Simulation summary

Task: estimate the PBE result for A-type praseodymium(III) oxide (under uniaxial strain of -4.5% in the [1-100] direction).
Answer: average DOS within approximately ±0.2 eV of the Fermi level 1.895 states/eV per atom, spin polarisation near the Fermi level 100 %, largest on-site spin moment 1.840 Bohr magnetons, energy relative to the unstrained structure 10.59 meV per atom and applied uniaxial stress (σ > 0 for tension) -5.008 GPa

Q: What does revPBE give for Ge2SSe (space group #166)?
A: The enthalpy of formation is -0.22 eV/atom.

Task: estimate the LDA result for GaSnN2 (space group #166) (at 7.5 GPa).
Answer: mean atomic volume 11.3 Å³ per atom

Task: estimate the MACE-MPA-0 (machine-learned potential) result for ScLuO3 (space group #146).
Answer: shear modulus (VRH average) 81.19 GPa, Hill Young's modulus EH 208.8 GPa, maximum zone-centre phonon frequency ω_max of the modelled cell 645.7 1/cm, total energy with respect to the R32-ordered phase -7.904 meV per atom, Poisson's ratio (Voigt–Reuss–Hill average) 0.286 and isotropic aggregate VP 6.228 km/s